DFT results

[r2SCANh] LiAgTi2N2S2 [Pmm2]: calculated least direct gap = 1.29 eV, calculated band gap with spin-orbit coupling = 0.67 eV, density = 4.47 g/cm³, energy above competing phases = 6 meV/atom
[r2SCAN+U] ZnPtCrO3 [R3m] (remark: the magnetic order is undecided): largest atomic moment = 2.47 μB, magnetisation = 0.25 T, size of the spin polarisation at Fermi level = 2 %, lead of parallel spins over the best other order = -1 meV per magnetic atom
[r2SCAN+rVV10] CTeO5 [P-1]: net moment = 0.0 μB per atom
[r2SCAN+rVV10] TlPbI3 [Cmcm]: density = 6.48 g/cm³, energy above competing phases = -1 meV/atom, cohesive energy = 2.70 eV/atom [measured: density 6.6 g/cm³ (measured density)]
[DFT-r2SCAN] TlGeSe3 [Cc]: calculated band gap = 1.6 eV
[DFT-r2SCAN] BaI2 [Fm-3m]: energy of formation = -2.1 eV per atom [measured: BaI2 (Pnma): formation enthalpy -605 kJ/mol (298 K)]
[DFT-r2SCAN] Ca2Fe2TaN5 [C2]: density = 5.44 g/cm³, energy above competing phases = 100 meV/atom, cohesive energy = 5.39 eV/atom
[DFT-r2SCAN] BaLa2Ga2As4 [P21/c]: density = 5.67 g/cm³, energy above competing phases = 74 meV/atom, cohesive energy = 4.20 eV/atom
[DFT-r2SCAN] YFeInGaN4 [P1]: volume = 13 Å³ per atom
[DFT-HSE06] ZnGaAlAs2S [P3m1]: calculated least direct gap = 1.68 eV, density = 4.32 g/cm³, energy above competing phases = 8 meV/atom
[r2SCAN+rVV10] MoTe [Cmcm]: energy of formation = 0.0 eV per atom
[r2SCAN+rVV10] Cd2Al4SnGeAs8 [P-42m]: shear modulus = 35 GPa, Young's modulus = 91 GPa